Computed values

Q: What does r²SCAN give for BaIr8Ga6Bi2 in P4/mmm, No. 123?
A: The average surface energy of the equilibrium crystal shape is 0.39 J/m2, the area fraction of the dominant facet family in the Wulff shape is 79 %, the flatness of the equilibrium crystal habit is 7.5, the elongation of the crystal's equilibrium form is 1, the Wulff shape sphericity Ψ is 0.52 and the nanoparticle formation energy (size 5 nm) is -0.302 eV atom⁻¹.

Task: estimate the r²SCAN+rVV10 result for Cs2Al4Sb3Te2I in P-4m2, No. 115 (remark: with most of the surface rearranged).
Answer: average surface energy of the equilibrium crystal shape 0.51 J/m2, area fraction of the dominant facet family in the Wulff shape 38 %, flatness of the equilibrium crystal habit 1.45, elongation of the crystal's equilibrium form 1, Wulff shape sphericity Ψ 0.92 and nanoparticle formation energy (size 5 nm) -0.589 eV atom⁻¹

Q: What does r²SCAN give for ZrSn2O6 in Pbcn, No. 60?
A: The average surface energy of the equilibrium crystal shape is 1.44 J/m2, the area fraction of the dominant facet family in the Wulff shape is 56 %, the flatness of the equilibrium crystal habit is 1.05, the elongation of the crystal's equilibrium form is 1.05, the Wulff shape sphericity Ψ is 0.93 and the nanoparticle formation energy (size 5 nm) is -2.322 eV atom⁻¹.

Task: estimate the r²SCAN+rVV10 result for CsAsS3 in C2/m, No. 12.
Answer: average surface energy of the equilibrium crystal shape 0.17 J/m2, area fraction of the dominant facet family in the Wulff shape 38 %, flatness of the equilibrium crystal habit 1.23, elongation of the crystal's equilibrium form 1.06 and nanoparticle formation energy (size 5 nm) -0.617 eV atom⁻¹

Q: What does r²SCAN give for HfZr3N4 in Pm-3m?
A: The average surface energy of the equilibrium crystal shape is 1.65 J/m2, the area fraction of the dominant facet family in the Wulff shape is 95 %, the flatness of the equilibrium crystal habit is 1, the elongation of the crystal's equilibrium form is 1, the Wulff shape sphericity Ψ is 0.82 and the nanoparticle formation energy (size 5 nm) is -1.742 eV atom⁻¹.

Task: estimate the r²SCAN result for Zr2Si3Se in Cmcm, No. 63.
Answer: average surface energy of the equilibrium crystal shape 0.50 J/m2, area fraction of the dominant facet family in the Wulff shape 77 %, flatness of the equilibrium crystal habit 6.37, elongation of the crystal's equilibrium form 1.07, Wulff shape sphericity Ψ 0.54 and nanoparticle formation energy (size 5 nm) -0.806 eV atom⁻¹

Q: What does r²SCAN+rVV10 give for Cu4TiTe4 in P-43m (remark: with most of the surface rearranged)?
A: The average surface energy of the equilibrium crystal shape is 0.50 J/m2, the area fraction of the dominant facet family in the Wulff shape is 57 %, the flatness of the equilibrium crystal habit is 1, the elongation of the crystal's equilibrium form is 1, the Wulff shape sphericity Ψ is 0.92 and the nanoparticle formation energy (size 5 nm) is -0.219 eV atom⁻¹.

Task: estimate the r²SCAN result for LiHg2AlO4 in P2/c.
Answer: average surface energy of the equilibrium crystal shape 0.48 J/m2, area fraction of the dominant facet family in the Wulff shape 60 %, flatness of the equilibrium crystal habit 1.03, elongation of the crystal's equilibrium form 2.6, Wulff shape sphericity Ψ 0.79 and nanoparticle formation energy (size 5 nm) -1.531 eV atom⁻¹

Task: estimate the r²SCAN+rVV10 result for La5AuTe4 in C2/m.
Answer: average surface energy of the equilibrium crystal shape 0.63 J/m2, area fraction of the dominant facet family in the Wulff shape 62 %, flatness of the equilibrium crystal habit 1.13, elongation of the crystal's equilibrium form 1.04 and nanoparticle formation energy (size 5 nm) -1.439 eV atom⁻¹

Q: What does r²SCAN give for KCa4Ni4Ru8P12 in Cmmm, No. 65?
A: The average surface energy of the equilibrium crystal shape is 0.47 J/m2, the area fraction of the dominant facet family in the Wulff shape is 76 %, the flatness of the equilibrium crystal habit is 6.78, the elongation of the crystal's equilibrium form is 1.01, the Wulff shape sphericity Ψ is 0.54 and the nanoparticle formation energy (size 5 nm) is -0.746 eV atom⁻¹.

Task: estimate the r²SCAN result for Ta12C11Sb in P-3m1.
Answer: average surface energy of the equilibrium crystal shape 0.88 J/m2, area fraction of the dominant facet family in the Wulff shape 77 %, flatness of the equilibrium crystal habit 6.18, elongation of the crystal's equilibrium form 1, Wulff shape sphericity Ψ 0.54 and nanoparticle formation energy (size 5 nm) -0.488 eV atom⁻¹

Q: What does r²SCAN+U give for NaNi2Al2Ge2SbO12 in P-1, No. 2?
A: The average surface energy of the equilibrium crystal shape is 0.61 J/m2, the area fraction of the dominant facet family in the Wulff shape is 69 %, the flatness of the equilibrium crystal habit is 4.34, the elongation of the crystal's equilibrium form is 1.16, the Wulff shape sphericity Ψ is 0.62 and the nanoparticle formation energy (size 5 nm) is -2.047 eV atom⁻¹.